Computed values

At the r2SCAN level, a (0001)-oriented surface of CdSb$_2$ (P$\bar{3}$m1, No. 164) (d$_{slab}$ = 11.0 Å) shows an electronic density of states near the Fermi level (within about 0.2 eV) of 0.599 states/eV per atom.
According to PBEsol, a (11$\bar{2}$0)-oriented surface of BaLa$_2$Co (R3m, No. 160) (d$_{slab}$ = 6.1 Å) has an electronic density of states near the Fermi level (within about 0.2 eV) of 1.217 states/eV per atom.
According to r2SCAN, a (001)-oriented surface of Hf$_2$TiNi$_2$ (Immm, No. 71) (d$_{slab}$ = 4.2 Å) has an electronic density of states near the Fermi level (within about 0.2 eV) of 1.177 states/eV per atom.
At the r2SCAN+D3(BJ)-ATM level, a (100)-oriented surface of Sc$_4$Ga$_2$O (I4/mmm, No. 139) (d$_{slab}$ = 8.4 Å) shows an electronic density of states near the Fermi level (within about 0.2 eV) of 0.692 states/eV per atom.
At the BLYP level, a (001) film of ScNbGe (about 7 Å thick (on the ordered crystal's own axes), with As for the outermost Sc) shows an electronic density of states near the Fermi level (within about 0.2 eV) of 0.317 states/eV per atom.
According to LDA, a (0001)-oriented surface of Cu$_3$Sn (P6$_3$/mmc, No. 194) (d$_{slab}$ = 6.4 Å) has an electronic density of states near the Fermi level (within about 0.2 eV) of 0.400 states/eV per atom.
According to r2SCAN+rVV10, a (100)-oriented surface of Fr$_2$WOCl$_5$ (I4mm, No. 107) (d$_{slab}$ = 10.7 Å) has an electronic density of states near the Fermi level (within about 0.2 eV) of 0.519 states/eV per atom.
At the HSE06 level, a (110)-oriented surface of MgScIrNi (F$\bar{4}$3m, No. 216) (d$_{slab}$ = 11.0 Å) shows an electronic density of states near the Fermi level (within about 0.2 eV) of 0.368 states/eV per atom.
According to AM05, V$_2$AlN (P6$_3$/mmc, No. 194) has an electronic density of states near the Fermi level (within about 0.2 eV) of 0.665 states/eV per atom.
At the SOGGA level, the (110) surface of W2MoCo3 (Pmm2) (8.5 Å film) shows an electronic density of states near the Fermi level (within about 0.2 eV) of 1.294 states/eV per atom.
At the PBEsol level, the (001) surface of Pt7Ag5 (C2/m) (13.7 Å film) shows an electronic density of states near the Fermi level (within about 0.2 eV) of 0.628 states/eV per atom.
At the PBEsol level, a (001)-oriented surface of Pt$_4$NiCu$_4$ (I4/mmm, No. 139) (d$_{slab}$ = 3.7 Å) shows an electronic density of states near the Fermi level (within about 0.2 eV) of 1.223 states/eV per atom, a spin polarization near the Fermi level of -38.81 % and a highest spin moment of any atom of 0.917 Bohr magnetons.
According to TASK, Ta3Ru (Fm-3m) has an electronic density of states near the Fermi level (within about 0.2 eV) of 0.564 states/eV per atom and an average electron speed at the Fermi level of 5.474 10⁵ m/s.
According to HSE06, a (101)-oriented surface of La$_2$Sb (P4/nmm, No. 129) (d$_{slab}$ = 12.3 Å) (remark: doubtful) has an electronic density of states near the Fermi level (within about 0.2 eV) of 0.878 states/eV per atom.
According to PBEsol, HfNbAg (P4/nmm) has an electronic density of states near the Fermi level (within about 0.2 eV) of 0.780 states/eV per atom, a Hill shear modulus of 59.16 GPa, an aggregate Young's modulus Y (VRH) of 156.2 GPa, an elastic tensor component C$_{11}$ of 212.6 GPa, an elastic tensor component C$_{12}$ of 105.7 GPa and an elastic tensor component C$_{13}$ of 115.8 GPa.
According to PBEsol, a (100)-oriented surface of CaFeO$_2$Cl (C2/m, No. 12) (d$_{slab}$ = 4.7 Å) (remark: not the ground state) has an electronic density of states near the Fermi level (within about 0.2 eV) of 0.709 states/eV per atom, a spin polarization near the Fermi level of -76.50 % and a highest spin moment of any atom of 2.641 Bohr magnetons.
According to HISS, a thin (10$\bar{1}$0)-oriented layer of FePt$_2$ (around 13 angstroms thick, outermost iron swapped out for manganese) has an electronic density of states near the Fermi level (within about 0.2 eV) of 0.364 states/eV per atom, a spin polarization near the Fermi level of -40.17 % and a highest spin moment of any atom of 4.451 Bohr magnetons.
According to rev-vdW-DF2, a free-standing 2D crystal of VSn$_2$Se$_6$ (R$\bar{3}$, No. 148) (2 layers thick) (remark: doubtful: the cells may differ in a second way, such as a distortion that only some of them made, so their differences needn't come from the stated change) has an electronic density of states near the Fermi level (within about 0.2 eV) of 0.281 states/eV per atom.
According to HSE06, a (101)-oriented surface of Ta$_4$RhCo (P4/mcc, No. 124) (d$_{slab}$ = 7.8 Å) has an electronic density of states near the Fermi level (within about 0.2 eV) of 0.674 states/eV per atom.
According to HSE06, a (11$\bar{2}$0)-oriented surface of YScSe$_2$ (R3m, No. 160) (d$_{slab}$ = 7.6 Å) has an electronic density of states near the Fermi level (within about 0.2 eV) of 0.476 states/eV per atom.
At the r2SCAN level, a thin (10$\bar{1}$1)-oriented layer of Ta$_2$W$_3$Mo$_2$ (roughly 11 angstroms thick, using the ordered phase's crystallographic axes, outermost tantalum atoms replaced by niobium) shows an electronic density of states near the Fermi level (within about 0.2 eV) of 0.689 states/eV per atom.
According to r2SCAN+D3(BJ), a sheet of SnTaVS6 (Cm) (1 layer) (remark: doubtful: the average over energy may be far from the value at the Fermi level itself, and can even change the other way) has an electronic density of states near the Fermi level (within about 0.2 eV) of 0.129 states/eV per atom.
According to r2SCAN, a thin (010)-oriented layer of TaPd$_6$Cu$_5$ (thickness ≈ 12 Å, indexed as {110} in the underlying tetragonal cell) has an electronic density of states near the Fermi level (within about 0.2 eV) of 0.307 states/eV per atom.
According to AM05, the (110) surface of Zr2NbBi (P4/mmm) (7.8 Å film) has an electronic density of states near the Fermi level (within about 0.2 eV) of 1.135 states/eV per atom.
At the r2SCAN+SOC level, a (001)-oriented surface of Ta$_4$Nb (I4/m, No. 87) (d$_{slab}$ = 8.2 Å) (remark: doubtful) shows an electronic density of states near the Fermi level (within about 0.2 eV) of 0.736 states/eV per atom.
At the r2SCAN level, a (110)-oriented surface of TiTa$_2$Te$_4$ (C2/m, No. 12) (d$_{slab}$ = 6.9 Å) shows an electronic density of states near the Fermi level (within about 0.2 eV) of 0.401 states/eV per atom, a spin polarization near the Fermi level of 58.79 % and a highest spin moment of any atom of 1.239 Bohr magnetons.
At the HSE06 level, a (110)-oriented surface of Hf$_4$O (Fdd2, No. 43) (d$_{slab}$ = 14.9 Å) shows an electronic density of states near the Fermi level (within about 0.2 eV) of 0.482 states/eV per atom.
At the r2SCAN level, the (010) surface of RhNi3Si2 (Pmc21) (6.9 Å film) shows an electronic density of states near the Fermi level (within about 0.2 eV) of 0.379 states/eV per atom.
According to HSE06, FePt$_4$Pd (P4/mmm, No. 123) has an electronic density of states near the Fermi level (within about 0.2 eV) of 0.550 states/eV per atom, a spin polarization near the Fermi level of -45.29 % and a highest spin moment of any atom of 3.552 Bohr magnetons.
According to r2SCAN, a (10$\bar{1}$0)-oriented surface of Sc$_3$RhPd$_2$Ga$_3$ (P$\bar{6}$2m, No. 189) (d$_{slab}$ = 19.0 Å) has an electronic density of states near the Fermi level (within about 0.2 eV) of 0.622 states/eV per atom.
According to r2SCAN, the (11-20) surface of TaNiGa (P-6m2) (6.2 Å film) has an electronic density of states near the Fermi level (within about 0.2 eV) of 0.915 states/eV per atom.
At the r2SCAN level, a (10$\bar{1}$0)-oriented surface of HfNiAuAl (P$\bar{3}$m1, No. 164) (d$_{slab}$ = 11.0 Å) shows an electronic density of states near the Fermi level (within about 0.2 eV) of 0.578 states/eV per atom.